Formula  Space group  Functional  Mean width of the phonons, as a share of their frequency, at 600 K by the Boltzmann equation in r2SCAN+U [%]
Ba2CrO4  P21/c  Boltzmann equation in r²SCAN+U  17.77